{"compound": "Al3SbAs2", "space_group": "No. 156", "method": "PET-OMAD-S (machine-learned potential)", "E_f [eV atom⁻¹]": -0.30}
{"compound": "Zr2SrBaO6", "space_group": "No. 51", "system": "2 + 2 superlattice", "method": "PBE", "average distance between Sr and its 12 nearest neighbours [Å]": 2.952}
{"compound": "BN", "system": "atomically thin sheet, two layers, turned 180°, N over B", "method": "LDA", "IP [eV]": 6.16}
{"compound": "PtClBr", "system": "atomically thin sheet, two layers, parallel, Br over Cl", "method": "r2SCAN+rVV10", "mean density of states in a window of roughly ±0.2 eV centred on EF [states/eV per atom]": 1.996}
{"compound": "GeBi2SeTe3", "system": "atomically thin sheet, two layers, turned 180°, Se over Bi", "method": "LDA", "remark": "doubtful: it includes the strain energy of another functional's geometry", "bilayer binding energy [J/m2]": 0.238}
{"compound": "ordered In0.5Ga0.5Se", "system": "atomically thin sheet, two layers, turned 180°, Se over In", "method": "LDA", "remark": "doubtful", "IP [eV]": 5.83}
{"compound": "PtS2", "system": "atomically thin sheet, two layers, turned 180°, S over S", "method": "PBE+D3(BJ)", "electron affinity χ [eV]": 4.65}
{"compound": "MgLaScO4", "space_group": "I4mm", "system": "1 + 1 superlattice", "method": "MACE-MPA-0 (machine-learned potential)", "E_f [eV atom⁻¹]": -3.11}
{"compound": "WSeTe", "system": "atomically thin sheet, two layers, parallel, Te over Se", "method": "optB86b-vdW", "remark": "doubtful", "electron affinity χ [eV]": 4.62}
{"compound": "Ag2CoSn", "space_group": "Pm", "method": "PET-OMat-S (machine-learned potential)", "E_f [eV atom⁻¹]": 0.18}
{"compound": "GeSSe", "system": "atomically thin sheet, two layers, turned 180°, Se over Se", "method": "r2SCAN+D3(BJ)", "calculated lowest direct band-gap energy E_dir [eV]": 0.794}
{"compound": "ZnBi2", "space_group": "No. 139", "method": "PET-OMat-S (machine-learned potential)", "E_f [eV atom⁻¹]": 0.15}
{"compound": "VNbO4", "space_group": "No. 65", "system": "1 + 1 superlattice", "method": "SCAN", "magnetization M [μB/atom]": 0.32}
{"compound": "VMoTe2Se2", "space_group": "No. 156", "method": "LDA", "mean density of states in a window of roughly ±0.4 eV centred on EF [states/eV per atom]": 0.415, "spin polarization near the Fermi level [%]": -15.27, "largest local spin magnetic moment μ_spin [μ_B]": 0.588}
{"compound": "Sb2Se3", "system": "atomically thin sheet", "method": "PBE+D3(BJ)", "electron affinity χ [eV]": 4.81}
{"compound": "PtPdTe2SeS", "space_group": "Pm", "system": "1 + 1 superlattice", "method": "optB88-vdW", "mean density of states in a window of roughly ±0.4 eV centred on EF [states/eV per atom]": 0.360}
{"compound": "CuCo", "space_group": "No. 129", "system": "2 + 2 superlattice", "method": "PBEsol", "mean density of states in a window of roughly ±0.4 eV centred on EF [states/eV per atom]": 0.880, "spin polarization near the Fermi level [%]": -60.52, "largest local spin magnetic moment μ_spin [μ_B]": 1.655}
{"compound": "Sn2AuSb2", "space_group": "No. 50", "system": "2 + 2 superlattice", "method": "PET-OMAD-S (machine-learned potential)", "mean atomic volume [Å³/atom]": 25.3}
{"compound": "ZrMoN2", "space_group": "P-6m2", "method": "PET-MAD-S 1.6 (machine-learned potential)", "isotropic shear modulus μ (Hill approximation) [GPa]": 28.26, "Hill Young's modulus EH [GPa]": 81.37, "C11 [GPa]": 303.9, "C12 [GPa]": 283.4, "C13 [GPa]": 101.1, "C33 [GPa]": 442.5}
{"compound": "MnNiSTe", "space_group": "P3m1", "method": "SevenNet-l3i5 (machine-learned potential)", "remark": "doubtful: it relaxed to a cell whose proportions differ from the given one's by over 8%", "highest Gamma-point phonon wavenumber of the calculated cell [cm^-1]": 288.5}
{"compound": "MoSSe", "system": "atomically thin sheet, two layers, turned 180°, S over Mo", "method": "r2SCAN", "calculated lowest direct band-gap energy E_dir [eV]": 1.127}
{"compound": "MgCl2", "system": "atomically thin sheet, two layers, parallel, Cl over Cl", "method": "HSEsol", "IP [eV]": 9.23}
{"compound": "BiSbTe3", "system": "atomically thin sheet, two layers, parallel, Te over Te", "method": "LDA", "calculated Eg [eV]": 0.56}
{"compound": "Bi2Se2Te", "system": "sheet", "method": "LDA", "remark": "doubtful: it includes the strain energy of another functional's geometry", "E_f [eV atom⁻¹]": -0.22}